Simulation summary

- Sr2MgBiSb (No. 36): r²SCAN+rVV10 formation energy from the elements -1.04 eV per atom
- RaSn5Br12 (No. 12): r²SCAN+rVV10 formation energy from the elements -1.03 eV per atom
- PbMn3Br8 (No. 166): r²SCAN+U+rVV10 formation energy from the elements -1.17 eV per atom
- Sr2CaPd7Pt2 (R-3m): DFT-r2SCAN formation energy from the elements -0.54 eV per atom
- ScMgRhCu (No. 216): DFT-r2SCAN formation energy from the elements -0.49 eV per atom
- Ru2Pt (No. 164): DFT-r2SCAN formation energy from the elements 0.02 eV per atom
- Mg2Au4Sn (No. 12): DFT-r2SCAN formation energy from the elements -0.36 eV per atom
- CaMgPd2In4 (No. 38): DFT-r2SCAN formation energy from the elements -0.57 eV per atom
- KDyMgCl6 (No. 163): r²SCAN+rVV10 formation energy from the elements -2.47 eV per atom
- MgPd2Zn2 (C2/m): DFT-r2SCAN formation energy from the elements -0.52 eV per atom
- FrRb2TaTe4 (I-42m): r²SCAN+rVV10 formation energy from the elements -0.93 eV per atom
- Sr4CuZnW2O12 (No. 83): r²SCAN+U formation energy from the elements -2.60 eV per atom
- SrRuGe3 (No. 107): DFT-r2SCAN formation energy from the elements -0.42 eV per atom
- C16H14O5 (No. 4): r²SCAN+rVV10 formation energy from the elements -0.29 eV per atom
- Cr2CoPt8 (C2/m): DFT-r2SCAN formation energy from the elements -0.24 eV per atom
- CaZr2Zn6 (No. 191): DFT-r2SCAN formation energy from the elements -0.30 eV per atom
- Ca2Ni3B6 (No. 65): DFT-r2SCAN formation energy from the elements -0.35 eV per atom
- MnZrSnSe3 (Cmcm): r²SCAN+rVV10 formation energy from the elements -0.91 eV per atom
- LaAlGeO5 (C2/c): DFT-r2SCAN formation energy from the elements -2.94 eV per atom
- La3Si5 (No. 190): DFT-r2SCAN formation energy from the elements -0.75 eV per atom
- HgZnS2 (No. 122): DFT-r2SCAN formation energy from the elements -0.59 eV per atom
- YAgIn2 (I4/mmm): DFT-r2SCAN formation energy from the elements -0.47 eV per atom
- CoU2O6 (No. 150): r²SCAN+U formation energy from the elements -3.00 eV per atom
- YRhSn3 (No. 107): DFT-r2SCAN formation energy from the elements -0.48 eV per atom